formula & system & functional & remark & result \\
\hline
Al(Me-amd)Cl adsorbed on Al/Rh-terminated RhAl(110) & Me-amd: N,N'-dimethylacetamidinate & rev-vdW-DF2 & - & intramolecular C–C bond length of the adsorbed species 1.49 Å; Al–Cl bond distance in the adsorbate 2.15 Å \\
Al(C$_{2}$H$_{5}$)Br on the Al-terminated (110) surface of Al$_{3}$Ti & - & rev-vdW-DF2 & - & intramolecular C–C bond length of the adsorbed species 1.54 Å \\
Ti(N(CH3)2)2Cp adsorbed on Si-terminated C49-TiSi2(021) (axes a < c < b) & - & rev-vdW-DF2 & some starts fell apart, so it may be short-lived & intramolecular C–C bond length of the adsorbed species 1.42 Å \\
Sc(Me-amd)2 adsorbed on Al/Sc-terminated Al3Sc(111) & Me-amd: N,N'-dimethylacetamidinate & rev-vdW-DF2 & - & intramolecular C–C bond length of the adsorbed species 1.50 Å \\
cyclo-CH$_{2}$CH$_{2}$CH$_{2}$CH$_{2}$CH$_{2}$CH$_{2}$ adsorbed on Ru(0001) & - & rev-vdW-DF2 & - & intramolecular C–C bond length of the adsorbed species 1.52 Å \\
C$_{6}$H$_{6}$ on N/Ti-terminated TiN(100) & - & rev-vdW-DF2 & - & intramolecular C–C bond length of the adsorbed species 1.40 Å \\
NHCHCHNH on Al/Ni-terminated NiAl(110) & - & rev-vdW-DF2 & - & intramolecular C–C bond length of the adsorbed species 1.41 Å \\
Ti(C$_{2}$H$_{5}$)(CH$_{3}$)Cl$_{2}$ on Al-terminated γ-TiAl(110) & - & rev-vdW-DF2 & - & intramolecular C–C bond length of the adsorbed species 1.54 Å; maximum Ti-Cl bond length within the adsorbate 2.48 Å \\
[CH3][N]1[SiH]2[N]([CH3])[C]12[CH3] adsorbed on Co(0001) & - & rev-vdW-DF2 & some starts fell apart, so it may be short-lived & intramolecular C–C bond length of the adsorbed species 1.49 Å \\
CH3CH2CH3 adsorbed on Ni-terminated δ-Ni2Si(100) (axes b < a < c) & - & rev-vdW-DF2 & - & intramolecular C–C bond length of the adsorbed species 1.52 Å \\
CH$_{3}$CH$_{2}$CH$_{2}$CH$_{3}$ on Ir(211) & - & rev-vdW-DF2 & - & intramolecular C–C bond length of the adsorbed species 1.52 Å; C–H bond distance in the adsorbate 1.15 Å \\
CH$_{3}$CH$_{2}$CH$_{3}$/MoSi$_{2}$(10$\bar{1}$1) (hexagonal phase, Si termination) & - & rev-vdW-DF2 & - & intramolecular C–C bond length of the adsorbed species 1.53 Å \\